tetragonal AgBiSn (space group I4mm, no. 107) / LDA / single-crystal elastic constant C33 78.05 GPa / single-crystal elastic constant C44 9.26 GPa / Hill-averaged Poisson ratio 0.429
SrPdP6 (space group C2/m) / WC / formation energy -0.43 eV per atom
monoclinic CuFeO4Sr2 (space group C2/m, no. 12), under 1.5 GPa pressure / r²SCAN+rVV10 / highest spin magnetic moment among all atomic sites 2.552 μ_B
hexagonal O2Ti (space group P63/mmc, no. 194), under 4 GPa pressure / PBEsol (remark: without LO-TO splitting) / highest Γ-point phonon frequency 1062 1/cm; vs measured: O2Ti (rutile, P42/mnm) at ambient pressure: highest zone-centre phonon = 826 cm⁻¹ (single crystal, B2g mode)
D022 TaPd3 (space group I4/mmm) / WC / N(E) within ~0.2 eV of E_F 0.365 states/eV per atom / Fermi velocity averaged over the Fermi surface 5.227 10⁵ m/s
hexagonal NbS6W2 (space group P-6m2, no. 187) / r2SCAN (remark: doubtful: it includes the strain energy of another functional's geometry) / formation energy -1.00 eV per atom
rhombohedral C3I3N3 (space group R-3c, no. 167) / r²SCAN+rVV10 (remark: doubtful) / hole effective mass (harmonic mean over directions) 2.983 m₀
hexagonal NbS (space group P-6m2, no. 187), biaxially strained by +2.25% in the (0001) plane / rSCAN / N(E) within ~0.2 eV of E_F 0.654 states/eV per atom / Fermi velocity averaged over the Fermi surface 5.332 10⁵ m/s